Calculated properties

crystal, space group, system, functional, remark, result
CuAl, C2/m, "randomly placed Al vacancies, 12.0 per 100 lattice sites, or 24% of the Al sites, atoms at rest, averaged over directions", PBEsol + Kubo-Greenwood, "not checked against measurements; the lattice partly rebuilt itself on relaxing; a cell changed shape, which a film might not allow; not fully relaxed", residual resistivity 47.8 μΩ cm; residual resistivity per defect concentration 4.0 μΩ cm per % of sites
an extra Ru atom in silicon-rich hydrogenated amorphous silicon nitride (SiN:H) with 13% H, -, "charge +2, Fermi level at mid-gap, mean over cells' lowest sites", HSE06 on r²SCAN geometries, not checked against measurements; the glass is a bond-switching model, solution energy (against a free Ru atom) -2.97 eV
the gas-phase dissociative electron attachment e⁻ + SiFClBr2 → SiClBr2⁻ + F, -, -, B2GP-PLYP-D3(BJ)//ωB97X-D3(BJ), not checked against measurements, thermochemical threshold energy at 0 K 3.40 eV
AlF* + H* → Al* + HF* on the Rh(211) surface, -, -, RPBE//rev-vdW-DF2, the top lies below the separated reactants or products, activation barrier from the separately adsorbed reactants 1.86 eV
N on O's site in amorphous In-Ga oxide (In:Ga = 1:2), -, "at an O site originally bonded to Ga at 1.88 Å, Ga at 1.94 Å, Ga at 2.03 Å, Ga at 2.07 Å", HSE, "a learned potential made the glass; not checked against measurements, and a related check on crystals missed; the RPA puts such levels lower in energy; one site in one model", transition level below conduction band (+1/-1) 1.05 eV
bare (100)-oriented Si surface reconstructed into a p(2×2) pattern of tilted dimers, -, "Si2H6 adsorbed, 1.18 nm² periodic slab, gas held at 10 Pa", transition-state theory on r²SCAN+rVV10, -, "log10 of the equilibrium fractional coverage by the intact molecule, ignoring reactions (250 °C) -6.1"
cubic diamond (C), -, "As_C center, charge +1, atom: C with 4 C at 1.52 to 1.56 Å, 2.6 Å from the defect", r²SCAN ΔSCF, such values missed their lab check, core-level C 1s binding-energy shift (relative to the perfect crystal) 1.03 eV; initial-state part of the C 1s shift (relative to the perfect crystal) 1.03 eV; final-state (screening) part of the C 1s shift (relative to the perfect crystal) 0.00 eV
TiN, #225, "under uniaxial tension along [100], all other stress components relaxed", r²SCAN, -, volume change (at 1% tensile strain) 0.7 %; volume change (at 2.5% tensile strain) 1.6 %; volume change (at 5% tensile strain) 3.3 %; volume change (at 7.5% tensile strain) 5.1 %
the aqueous cleavage of the Ge-F bond of Ge(OH)3-F by acid hydrolysis with H3O⁺, -, "3 further explicit waters, etchant at 1 mol/L, an alternative to the lowest path found, associative path", r²SCAN-D4/SMD//B3LYP-D4, "this method missed its lab check; probably too high, as the hydronium must stay beside the bond", Gibbs energy barrier at 25 °C (largest rise from the reactants or any minimum reached first) 60.1 kJ/mol
dissociative electron attachment to gas-phase ZnCl(NSi2H6) producing ZnCl⁻ and NSi2H6, -, -, B2GP-PLYP-D3(BJ)//ωB97X-D3(BJ), not checked against measurements, thermochemical threshold energy at 0 K 1.85 eV
amorphous InGaZnO_x (In/Ga/Zn molar ratio 1/1/4), -, "Zn atom (bonded to 4 O at 1.92 to 1.97 Å), quenched, defect-free, sample ID 2", r²SCAN with semicore states, such values missed their lab check; a learned potential made the glass, quadrupole coupling C_Q of ⁶⁷Zn -15.7 MHz
reaction MoBr(CO)(g) + e⁻ → MoBr⁻(g) + CO⁺(g) + e⁻, -, -, r²SCAN-D4//ωB97X-D3(BJ), not checked against measurements, thermochemical threshold energy at 0 K 14.17 eV
ordered Hf0.5Zr0.5O2, #65, P_Hf center, r²SCAN with HSE06 band edges, this method missed its lab check, highest stable charge 1 e; lowest stable charge -1 e
AuAl2, Fm-3m, "cleavage on the (110) plane, fluorite-type structure, cut between atomic planes 2.12 Å apart, with Au and Al outermost on both sides", PBEsol on rescaled r²SCAN geometries, not checked against measurements, "relaxed work of separation (both faces together, in the 1×1 cell) 2.66 J/m²; rigid work of separation (both faces together, unrelaxed) 2.67 J/m²; peak traction (in rigid separation, estimated at r2SCAN's peak opening) 18.4 GPa"
amorphous In-Ga-Zn oxide (In:Ga:Zn = 1:2:1), -, "O atom (bonded to 2 In, 1 Ga and 1 Zn at 1.95 to 2.28 Å), defect-free, quenched sample 4", LAK on r²SCAN geometries, such values missed their lab check; a learned potential made the glass, quadrupole coupling C_Q of ¹⁷O 2.30 MHz
β-Si3N4(0001) slab capped with 6.0 NH2/nm² and 6.0 NH/nm², -, "etch step (*N)2(*NH)SiF + HCl(g) + NH3(g) → (*N)2SiClF···*NH2 + NH3(g) (HCl adding across the Si-N back bond (to *NH), with NH3 as the proton's relay), 1.50 nm² surface cell", transition-state theory on HSE06-D3(BJ)//r²SCAN+rVV10, r2SCAN+rVV10 missed its lab check on barriers; a higher saddle may lie on the way; the saddle covers only a later part of the step, "log10 of the rate constant of crossing the barrier in s⁻¹ (from the start of the path, 25 °C) -29.6; log10 of the rate constant of crossing the barrier in s⁻¹ (from the start of the path, 250 °C) -11.6; log10 of the rate constant of crossing the barrier in s⁻¹ (from the start of the path, 600 °C) -1.9"
Zn on Hf's site near the interface of amorphous HfO2 on amorphous InGaZn4O7, -, "1.0 Å into the amorphous HfO2 from interface 1, at a site bonded to 5 O", HSE, one site in one model; a metastable level; this method missed its lab check; includes rebonding, mass-weighted displacement ΔQ between the charge states (+2/+1) 6.2 amu^½ Å
substitutional Si at a top-layer Al site of the Al/Rh-terminated RhAl(110) surface, -, -, rev-vdW-DF2, this method missed its lab check on pure metals, "substitution energy (Si taken from solid Si, Al returned to solid Al) 0.29 eV; segregation energy (from the like site 4.3 Å deep, negative if this site is favored) -0.45 eV"
aqueous [VOCl(H2O)4]⁺, -, "octahedral, doublet", B3LYP-D4/C-PCM with 12 explicit outer waters, -, mean bond length from V to Cl 2.393 Å; mean bond length from V to oxo 1.586 Å; mean bond length from V to water 2.122 Å; number of hydrogen bonds donated to the outer waters 8; number of hydrogen bonds accepted from the outer waters 2
hydroxylated (0001) surface of α-Al2O3 with a bridging OH density of 15.3 nm⁻², -, "Cl atom (bonded to Al; accepting 2 H bonds from O; one of 3 alike) of intact adsorbed AlCl3, coverage = 0.73/nm2", PBEsol ΔSCF on r²SCAN+rVV10 geometries, not checked against measurements, core-level Cl 2p3/2 binding-energy shift (relative to Cl bonded to Al in gaseous AlCl3) -2.70 eV
gaseous TaCl(OMe), -, name: chloro(methoxo)tantalum, ωB97M-V//ωB97X-D3(BJ), not checked against measurements; a ground state's spin is unsure, anion vertical detachment energy 1.26 eV
oxidative reaction between the HO2⁻ ion and the Si–H bond of SiH(GeH3)2–H (model cluster for SiGe) in aqueous medium, -, "explicit solvation by 3 extra waters, 1 molar etchant, oxidation in more than one elementary step", B3LYP-D4/C-PCM, this method missed its lab check, Gibbs energy rise at 25 °C (between the two points that set ωB97M-V's barrier) 83.4 kJ/mol
gas-phase dissociation MgMeCl → MgMe + Cl, -, -, B2GP-PLYP-D3(BJ)//ωB97X-D3(BJ), not checked against measurements, bond dissociation energy at 0 K 4.84 eV
amorphous In-Ga-Zn oxide (In:Ga:Zn = 1:3:6), -, "Zn atom (bonded to 4 O; 3.46 Å from the defect) at an O vacancy holding two H (charge 0; as two H on metals; the missing O was bonded to 1 In, 1 Ga and 1 Zn; nearest metals Ga at 2.2 Å, Zn at 2.2 Å, In at 2.3 Å, Zn at 3.3 Å and Zn at 3.5 Å)", HSE06 on r²SCAN geometries, such values missed their lab check; a learned potential made the glass, quadrupole coupling C_Q of ⁶⁷Zn -19.4 MHz